Calculations on the reaction O-H* + MoF6 → O-MoF5* + HF at a full inhibitor layer of acetylacetone (enol) (bound by Hacac → C5H7O2* + H*; 0.7 per nm²) on non-crystalline SiO2 with 4.1 surface OH groups per square nanometer (supercell area 1.45 nm², p_gas = 10 Pa) with transition-state theory on rev-vdW-DF2//r²SCAN+rVV10 (remark: not checked against measurements; one patch of a glass that a learned potential made; the slab has a lower form; with estimated vibrations) yield an E_a(from adsorbed state, 400 °C) in the Arrhenius rate law of 0.78 eV, a log10 of the surface reaction rate constant relative to the adsorbed state, k in s⁻¹, T = 400 °C of 6.6, a log10 of the back-reaction rate constant in s⁻¹ at 400 °C of 7.8, an E_a,des of the gaseous product at 400 °C (Arrhenius) of 0.28 eV, a log10 of the desorption rate constant of the gaseous product in s⁻¹ at 400 °C of 13.0 and a log10 of the reactive sticking coefficient at 400 °C of -5.4. With LAK on r²SCAN geometries, we obtain for an O atom (bonded to 2 In and 2 Zn; 3.73 Å from the defect) at interstitial H (charge -1; as a hydroxyl; nearest metals In at 2.6 Å, Zn at 2.6 Å, Ga at 3.0 Å, Ga at 3.0 Å and Ga at 3.1 Å) in underdense amorphous InGaZnO4 of density 5.24 g/cm³ (remark: such values missed their lab check; a learned potential made the glass; metals trap two of the electrons, and in HSE06 such forms are almost never as stable as charge +1) a ¹⁷O quadrupolar coupling constant C_Q of -3.29 MHz.